mBJ predicts that CdZnW2O8 (space group P2) has a computed smallest direct gap of 3.960 eV.